compound; symmetry; theory; average nearest-neighbor distance at the 10-coordinate Ti site [angstrom]
TiPt2IrSi4; Pm; PBE; 2.712